First-principles data

Ru(0001) slab with an ordered (2×2) overlayer of O adatoms in threefold hcp positions (¼ monolayer), C atom (bonded to 3 H and N; one of 8 alike) of intact adsorbed Hf(NMe2)4, coverage 0.99 × 10¹⁴ cm⁻² by r2SCAN ΔSCF on r2SCAN+rVV10 geometries (remark: not checked against measurements) => chemical shift of the carbon 1s binding energy relative to C with 3 H and one N as neighbours in TDMAH vapour, with the surface's pre-adsorption work function added -0.79 eV, C 1s BE shift (initial-state only, adsorbate-free surface WF added, vs. C bound to 3 H and N in Hf(NMe2)4 gas) 0.99 eV, final-state (screening) part of the C 1s shift (relative to C bonded to 3 H and N in gaseous Hf(NMe2)4, after adding the adsorbate-free surface's work function) -1.78 eV
capacitor stack at 0 V (film: wurtzite Al0.67Sc0.33N (0001), both electrodes: W-terminated WN (0001)), 8 cation planes thick, ordered alloy with zigzag chains of the rarer cation, NiAs-type WN strained to fit the film, abrupt single-domain model, planes counted from the interface that the polarization points away from by r2SCAN+rVV10 (remark: not checked against measurements) => layer-projected DOS at the Fermi energy, cation layer 1 0.043 per eV per cation, layer-projected DOS at the Fermi energy, cation layer 2 0.0048 per eV per cation, layer-projected DOS at the Fermi energy, cation layer 3 0.00065 per eV per cation, layer-projected DOS at the Fermi energy, cation layer 4 0.00011 per eV per cation, layer-projected DOS at the Fermi energy, cation layer 5 0.00035 per eV per cation, layer-projected DOS at the Fermi energy, cation layer 6 0.0023 per eV per cation
isolated neutral Cl–Kr atom pair, head-on impact, CM-frame energies, lowest electronic state obtained by scalar-relativistic r2SCAN (remark: not checked against measurements) => internuclear separation at closest approach for E = 1000 eV 0.530 Å, internuclear separation at closest approach for E = 3000 eV 0.3545 Å
amorphous HfO2 with 6.7 F per nm², reaction Hf* + 4 F* + H2(g) → Hf vacancy + HfHF3(g) + HF(g) at a top Hf atom (originally bonded to 5 F and 1 O), 1.19 nm² cell by HSE06-D3(BJ)//r2SCAN+rVV10 (remark: r2SCAN+rVV10 missed its lab check on which materials etch; one patch of a glass that a learned potential made; the surface is metastable, as it has a lower form) => net reaction energy per atom removed 5.94 eV
Fe-substituted polar orthorhombic HfO2 with Fe on 6.25% of cation sites and 1.56% of the O sites vacant to compensate it, zero stress, single Hf30Fe2O63 SQS, homogeneous polarization switching via the tetragonal phase by LDA (remark: the same calculation in r2SCAN+rVV10 missed its lab check; the tetragonal structure is distorted; real films switch at far lower fields) => E_c,int from the path's maximum slope, forward direction 15.7 MV/cm, intrinsic coercive field for backward switching, from the steepest slope of the energy path 14.6 MV/cm
the gas-phase reaction HfCl(OH)3 → HfCl(OH)2 + OH by a collision-limit estimate on r2SCAN-D4//PBE0-D3(BJ) (remark: not checked against measurements) => upper bound on log10(k∞/s⁻¹) at 200 °C -41.0, upper bound on log10(k∞/s⁻¹) at 300 °C -30.9, upper bound on log10(k∞/s⁻¹) at 400 °C -23.8
a-InGaZnO4, O atom (neighbours Ga at 1.83 Å (which has 4 O), Zn at 1.89 Å (4 O), Zn at 2.05 Å (5 O)), quenched sample no. 6, free of defects, convolved with a 1 eV broadening function, energies calibrated on the observed peak of ZnO by r2SCAN with half a core hole (remark: such values missed their lab check; a learned potential made the glass) => oxygen K-edge XAS onset (0.25 Mb cross-section threshold) 532.13 eV, O K-edge XAS intensity-weighted average energy (IWAE, 528–548 eV) 538.96 eV, position of the 1st of 3 absorption peaks at the O K edge 535.1 eV, hν at the 2nd of 3 O K-edge absorption maxima 538.0 eV, oxygen K-edge NEXAFS peak position (3rd peak out of 3) 545.4 eV
tetragonal Ga4La3Cl (space group I4/mcm), relaxed using the r2SCAN functional by PBEsol + Boltzmann transport with a constant relaxation time (remark: the same calculation in r2SCAN missed its lab check on Hall coefficients for a constant mean free path; the mean Hall coefficient's sign depends on the scattering that is assumed) => ordinary Hall effect (OHE) coefficient in a weak a-axis magnetic field at 295 K (negative for electrons) -0.739 ×10⁻¹⁰ m³/C, low-field ordinary R_H (295 K, H ∥ c) 16.7 ×10⁻¹⁰ m³/C, 295 K ordinary Hall coeff. (low field, avg. over directions, − for electrons, + for holes) 5.07 ×10⁻¹⁰ m³/C
HfSi2 (space group Cmcm), interstitial Si by r2SCAN (remark: not checked against measurements) => migration volume along a 3.4 Å3, ν_0 (Vineyard), a-axis hop 3.3 THz, magnitude of the imaginary frequency at the saddle point for migration along a 4.1 THz
Ir(111) with a quarter monolayer of O adsorbed at fcc hollows in a (2×2) pattern, surface Ir atom (bonded to 9 Ir, and to Xe of the adsorbate; 1.2 Å below the adsorbate-free surface's top heavy atom) beside reacted XeF2 (split into Xe (on Ir) and 2 × F (on Ir)), coverage 0.98 × 10¹⁴ cm⁻² by r2SCAN on r2SCAN+rVV10 geometries (remark: other products may be lower) => ground-state QTAIM charge of Ir -0.02 e, q_Bader(Ir) with the core hole (hole charge included) -0.18 e
Ga-doped wurtzite AlN with Ga on 50% of cation sites, cell relaxed to zero stress, single Al24Ga24N48 SQS, all units switched together via the layered hexagonal phase by HSE06 on r2SCAN+rVV10 geometries (remark: not checked against measurements) => polarization switching barrier 393.9 meV per formula unit
L10 TiGa (space group P4/mmm) by PBEsol + Boltzmann transport (remark: the same calculation in r2SCAN missed its lab check) => ρ_ph along the a axis at 295 K 12.2 uOhm cm, c-axis phonon-limited resistivity at 295 K 27.6 uOhm cm, direction-averaged phonon-limited resistivity at 295 K 15.0 uOhm cm
non-crystalline In–Ga–Zn oxide with [In]:[Ga]:[Zn] = 3:2:1, Ga atom (bonded to 5 O at 1.87 to 2.08 Å), melt-quench model no. 1, without defects by r2SCAN with semicore states (remark: such values missed their lab check; a learned potential made the glass; the sign means little, as η is near 1) => ⁷¹Ga C_Q 3.3 MHz
cubic InCd3 (space group Pm-3m), relaxed using the r2SCAN functional by r2SCAN with spin–orbit coupling (remark: the lattice has imaginary phonons at 295 K in one or more functionals) => average carrier speed at the Fermi level 15.7 ×10⁵ m/s
amorphous SiO2 with 4.1 OH/nm², tricarbonyl(trimethylenemethane)ruthenium adsorbed on a full inhibitor layer of (dimethylamino)trimethylsilane (bound by SiMe3(NMe2) + H* → SiC3H9* + C2H7N; 2.8 per nm²), less one molecule per cell,, 1.45 nm² surface unit cell by r2SCAN+rVV10 (remark: not checked against measurements; one patch of a glass that a learned potential made; the slab has a lower form) => non-dissociative adsorption energy (negative if bound) -0.66 eV
gaseous ZnCl(hmds), hmds: bis(trimethylsilyl)amido by PBE0-D3(BJ) => total dipole moment 2.21 D, E_HOMO -7.03 eV, calculated ε_LUMO − ε_HOMO 6.18 eV, ZPVE 602.9 kJ mol⁻¹, standard molar entropy at 298 K 587 J/(mol K), harmonic wavenumber of the most intense infrared absorption 994 cm^-1
gas-phase ion-pair formation e⁻ + GeH(NMe2) → Ge(NMe2)⁺ + H⁻ + e⁻ by r2SCAN-D4//ωB97X-D3(BJ) (remark: not checked against measurements) => E_th (thermochemical, 0 K) 8.76 eV
Ce-substituted Pca2₁ HfO2, 6.25% of cation sites, (111) layer, -3% biaxial strain, one quasi-random Hf30Ce2O64 structure, lowest polarization-inversion path found with no constraint on the path, 32 formula units by PBEsol (remark: not checked against measurements; the path passes a structure below both polar states; the saddle is unconfirmed) => polarization switching barrier 14.5 meV per formula unit
symmetric [1-100] tilt GB on the (11-26) plane in hcp Ti by RPBE (remark: not checked against measurements; a lower structure may exist; may depend on the cell's size) => work of separation (W_sep) 3.21 J/m^2
free-standing (010) slab of polar orthorhombic (Pca21) Hf0.5Zr0.5O2 with 6 cation layers, alternating hafnium and zirconium planes, polar along c, strained +1.5% in both in-plane directions, both faces bare by HSE06 on r2SCAN+rVV10 geometries (remark: not checked against measurements; it may have no barrier to the lower form; only metastable) => E_surf (mean of both faces, relative to the equally strained crystal) 1.75 J/m^2, E_rel (ref. bulk m-phase, P21/c, at zero strain) 583.7 meV per cation, magnitude of the vacuum potential step across the slab 0.00 eV
reaction Zn(SH)2(g) + e⁻ → Zn(SH)⁻(g) + SH(g) by B2GP-PLYP-D3(BJ)//ωB97X-D3(BJ) (remark: not checked against measurements) => E_th (thermochemical, 0 K) 1.81 eV
beta-gallium oxide, oxygen divacancy (V_{O}–V_{O}), charge 0, on the O site with 3 Ga at 1.84 to 1.94 Å, atom: Ga with 3 O at 1.89 to 1.93 Å and 1 Ga at 2.49 Å, 1.6 Å from the defect by PBEsol ΔSCF on r2SCAN geometries (remark: such values missed their lab check, which had only other elements) => Ga 2p BE shift referenced to the same crystallographic site in the pristine host -0.30 eV, ΔE_B(Ga 2p) relative to the perfect-crystal Ga site average -0.24 eV
Sn_Ti substitutional defect at the 180° DW on (100) in tetragonal PbTiO3, coherently strained on SrTiO3, defect in the 0 charge state at (0.5, 0.5, 0.5) of the non-polar reference cell, areal defect density on the wall 1/65 Å⁻² by r2SCAN+rVV10 (remark: not checked against measurements) => defect binding energy at the domain wall, where positive values favour binding 0.115 eV, magnitude of the energy change of the defect from one domain to the other 0.001 eV
gas-phase reaction GaMe2(vinyl) → GaHMe2 + C2H2 by r2SCAN-D4//PBE0-D3(BJ) (remark: not checked against measurements) => reaction enthalpy change, ΔH_rxn (298 K) 181.5 kJ mol⁻¹
amorphous Al2O3 on an amorphous InGaZn4O7 substrate, O atom (bonded to 3 Zn at 1.91 to 2.06 Å and 1 In at 2.15 Å; 4.7 Å from the defect's centre; 2.8 Å into the amorphous InGaZn4O7 from the interface) at Si on Zn's site with added H (charge +1; 2.6 Å into the amorphous InGaZn4O7 from the interface) in a stack by HSE06 (remark: one small model of the interface; includes a wider rearrangement of the stack) => q_IAO(O) in the ground state -1.24 e
AlB2-type magnesium diboride by r2SCAN (remark: not checked against measurements) => Sharvin conductance per unit area through the (0001) plane 0.686 ×10¹⁵ S/m², Sharvin conductance per unit area through the (10-10) plane 0.839 ×10¹⁵ S/m², Sharvin conductance per unit area through the (11-20) plane 0.842 ×10¹⁵ S/m², Sharvin conductance per unit area through the (10-11) plane 0.805 ×10¹⁵ S/m², average Sharvin conductance per unit area over all plane orientations 0.809 ×10¹⁵ S/m²
o-HfO2(100)/a-Al2O3 heterostructure, O atom (bonded to 4 Al at 1.78 to 2.03 Å; 1.5 Å into the amorphous Al2O3 from the interface) in a stack by PBEsol ΔSCF on HSE06 geometries (remark: atoms' shifts narrowly missed their lab check; one small model of the interface; the band offset between the layers probably has the wrong sign) => O 1s core-electron binding-energy shift ΔE_b against the site-averaged value inside orthorhombic HfO2 0.45 eV, initial-state part of the O 1s shift (relative to the mean line inside the orthorhombic HfO2) -0.33 eV, final-state (screening) part of the O 1s shift (relative to the mean line inside the orthorhombic HfO2) 0.78 eV
fluorinated hexagonal wurtzite (P6_3mc) ZnO(10-10) with 11.9 F/nm², reaction Zn* + 2 F* + H(Me2amd)(g) → Zn vacancy + ZnF(Me2amd)(g) + HF(g) (Me2amd = N,N'-dimethylacetamidinate) at a top Zn atom (originally bonded to 4 F and 1 O), surface unit cell of 1.34 nm² by rev-vdW-DF2//r2SCAN+rVV10 (remark: r2SCAN+rVV10 missed its lab check on which materials etch; the surface is metastable, as it has a lower form) => net reaction energy per atom removed 2.14 eV
clean cobalt (0001) surface, reaction CoCp2 → C10H9Co* + H* (by C-H scission; CoCp2 = bis(cyclopentadienyl)cobalt) at a full inhibitor layer of acetylacetone (enol) (bound by Hacac → C5H7O2* + ½ H2; 2.7 per nm²), less one molecule per cell,, 1.47 nm² supercell, gas pressure 10 Pa by transition-state theory on r2SCAN+rVV10 (remark: not checked against measurements; assumes that the H is carried off; its electronic state is in doubt; with estimated vibrations) => log10 of the net rate per site in s⁻¹ at 150 °C, ignoring competing reactions 4.1, log10 of the net rate per site in s⁻¹ at 250 °C, ignoring competing reactions 3.5, log10 of the net rate per site in s⁻¹ at 350 °C, ignoring competing reactions 2.8
a Si dangling bond (backed by three Si) near the interface of Si2N2O on Si(001), 1.0 Å into the Si from interface 2, total charge 0, reaction: Si• + H2 → Si-H + H by HSE06 (remark: one path at one site in one model; the released atom ends up bonded, not free; an end point may not be fully relaxed; the path dips below its end; this method missed its lab check) => energy of the transition state relative to the final state 0.90 eV, reaction energy ΔE_r (E_FS − E_IS) -0.08 eV
quartz-type germanium dioxide, Ge vacancy (V_{Ge}), charge -2, atom: O with 1 O at 1.48 Å and 1 Ge at 1.82 Å, part of the defect by r2SCAN ΔSCF (remark: such values missed their lab check) => initial-state contribution to the O 1s core-level shift relative to the perfect crystal 0.44 eV
H atom transfer from adsorbed CH2CH to the Si-terminated TaSi2(10-12) surface, leaving CH2C* by r2SCAN+rVV10//rev-vdW-DF2 (remark: not checked against measurements) => energy change of the surface reaction, each species adsorbed on its own -0.03 eV